Simulation summary

Crystal & Symmetry & System & Method & Remark & Result \\
\hline
Pt$_2$S$_2$TeSe & - & 2D sheet & HSE06@PBE & doubtful & valence band maximum below the vacuum level 6.56 eV \\
Sn$_2$GeSeTe$_2$ & P3m1 & - & r2SCAN & - & hole effective mass m$_h$* harmonically averaged over directions 0.248 m0 \\
Pt$_2$Si$_3$ & P6$_3$/mmc & (0001) surface plane, 12.1 Å film & PBE & - & surface energy σ 1.09 J m⁻² \\
Li$_4$TeSeO$_8$ & Amm2 & - & PBEsol & - & ΔE$_{mix}$ vs. Cmcm Li$_2$SeO$_4$ and Cmcm Li$_2$TeO$_4$ 6.568 meV per atom \\
LiMgZnMn3O8 & R3m & - & WC & - & calculated band gap E$_g$ 0.00 eV \\
In2Al2N3P & Cm & - & MACE-MPA-0+D3(BJ) (machine-learned potential) & - & average volume per atom 14.9 Å³/atom \\
MgAl & R-3m & (10-10) surface plane, 8.8 Å film & r2SCAN & - & density of electronic states g(E) within roughly 0.2 eV on either side of the Fermi level 0.398 states/eV per atom \\
BaCaW$_2$O$_8$ & I-4 & - & PBE & - & average volume per atom 15.7 Å³/atom \\